Simulation summary

| Compound | Space group | System | Method | Remark | Result |
|---|---|---|---|---|---|
| Hf2SnSiO8 | P2/m | - | GGA-PBEsol | - | harmonic average of the effective mass of holes over crystal directions 1.831 mₑ |
| SrNiYTaO6 | F-43m, no. 216 | - | PBEsol+U | doubtful | harmonic average of the effective mass of holes over crystal directions 0.646 mₑ |
| C10H5ClSe3 | P-1, no. 2 | - | r2SCAN+D3(BJ) | - | harmonic average of the effective mass of holes over crystal directions 2.053 mₑ |
| C23H6F10O2S2 | P-1, no. 2 | - | DFT-LDA | doubtful | harmonic average of the effective mass of holes over crystal directions 2.955 mₑ |
| Ba3Bi2P4 | C2/c | - | GGA-PBEsol | - | harmonic average of the effective mass of holes over crystal directions 0.502 mₑ |
| SbSc3S4Te2 | Cm, no. 8 | - | GGA-PBEsol | doubtful | harmonic average of the effective mass of holes over crystal directions 0.849 mₑ |
| ordered In1.5Al0.5O3 | Cmc2_1, no. 36 | on the lattice of Lu3AlO6 | r²SCAN | doubtful | harmonic average of the effective mass of holes over crystal directions 1.879 mₑ |
| ordered Mg2Sn0.5Si0.5O4 | P3m1, no. 156 | +2% uniaxial strain along [1-100] | DFT-LDA | - | harmonic average of the effective mass of holes over crystal directions 3.338 mₑ |
| AgSbS16F6 | C2/c, no. 15 | at 0.5 GPa | r2SCAN+D3(BJ)-ATM | doubtful | harmonic average of the effective mass of holes over crystal directions 4.729 mₑ |
| Ga6Te2Se3S | P3m1, no. 156 | - | TASK | - | harmonic average of the effective mass of holes over crystal directions 0.324 mₑ |
| C5H5FBrN | P21/m | at 1.5 GPa | DFT-LDA | doubtful | harmonic average of the effective mass of holes over crystal directions 2.141 mₑ |
| Pb2SnHf3O9 | Cmmm, no. 65 | - | DFT-LDA | doubtful | harmonic average of the effective mass of holes over crystal directions 0.482 mₑ |
| C5H5BrClN | Pca21 | - | HSE06+D3(BJ) | doubtful | harmonic average of the effective mass of holes over crystal directions 4.645 mₑ |
| K2PdH3Cl | Amm2 | - | SCAN | doubtful | harmonic average of the effective mass of holes over crystal directions 0.975 mₑ |
| Li2BaSiO4 | I-42m, no. 121 | -1% biaxial strain in the (100) plane | TASK | doubtful | harmonic average of the effective mass of holes over crystal directions 1.236 mₑ |
| Al3SbO7 | R3m, no. 160 | on the lattice of Al3PO7 | rSCAN | - | harmonic average of the effective mass of holes over crystal directions 2.015 mₑ |
| ordered SnSe0.5Te0.5 | Cm, no. 8 | +1% uniaxial strain along [100] | rev-vdW-DF2 | doubtful: the gap is so narrow that the bands may be inverted | harmonic average of the effective mass of holes over crystal directions 0.139 mₑ |
| MnS | P4_2/mnm, no. 136 | at 10 GPa | r²SCAN | doubtful: the gap is so narrow that the bands may be inverted | harmonic average of the effective mass of holes over crystal directions 0.585 mₑ |
| CdBH5 | C2/c | - | r²SCAN | - | harmonic average of the effective mass of holes over crystal directions 0.947 mₑ |
| FeGa3 | P4_2/mnm, no. 136 | +1.5% uniaxial strain along [100] | GGA-PBEsol | - | harmonic average of the effective mass of holes over crystal directions 1.238 mₑ; E_strain 1.767 meV per atom; stress along the uniaxial loading direction (positive for tension) 2.466 GPa |
| ordered Ga0.2Al0.8As0.8Sb0.2 | Imm2, no. 44 | +1.5% biaxial strain in the (001) plane | r²SCAN | - | harmonic average of the effective mass of holes over crystal directions 0.244 mₑ; E_strain 3.638 meV per atom; mean biaxial stress (tension positive) 1.617 GPa |
| C16Cl8N2 | P-1, no. 2 | - | rVV10 | doubtful | harmonic average of the effective mass of holes over crystal directions 4.512 mₑ |
| C4H9NO4Se | Pc, no. 7 | - | r2SCAN+D3(BJ)-ATM | - | harmonic average of the effective mass of holes over crystal directions 2.310 mₑ |
| C22H32S4 | P-1 | - | SCC-DFTB+LJ (tight binding) | doubtful | harmonic average of the effective mass of holes over crystal directions 3.279 mₑ |
| C6H8B2O4 | P-1 | +2.4% biaxial strain in the (010) plane, other dimensions held | r2SCAN+D4 | doubtful | harmonic average of the effective mass of holes over crystal directions 1.875 mₑ |
| In2GaSe2S | P3m1, no. 156 | - | rev-vdW-DF2 | - | harmonic average of the effective mass of holes over crystal directions 0.124 mₑ |
| BaB2O3F2 | P31m, no. 157 | on the lattice of PbB2O3F2 | DFT-LDA | - | harmonic average of the effective mass of holes over crystal directions 1.892 mₑ |
| SrPbLa2CoTe2O12 | R3, no. 146 | - | r²SCAN | doubtful | harmonic average of the effective mass of holes over crystal directions 7.755 mₑ |
| orthorhombic BaCu2Se2 | - | -1.2% biaxial strain in the (001) plane | GGA-PBEsol | - | harmonic average of the effective mass of holes over crystal directions 0.282 mₑ; E_strain 2.361 meV per atom; mean biaxial stress (tension positive) -1.496 GPa |
| BiNbO4 | Cmc2_1, no. 36 | +2% uniaxial strain along [010], other dimensions held | LAK | - | harmonic average of the effective mass of holes over crystal directions 1.523 mₑ |
| C7H8S | P2_1, no. 4 | +3.6% biaxial strain in the (010) plane | r2SCAN+D3(BJ) | - | harmonic average of the effective mass of holes over crystal directions 5.256 mₑ; E_strain 0.543 meV per atom; mean biaxial stress (tension positive) 0.201 GPa |
| Zn3Cd3S5Se | P1, no. 1 | on the lattice of Mg3Zn3S5Se | GGA-PBEsol | - | harmonic average of the effective mass of holes over crystal directions 0.365 mₑ |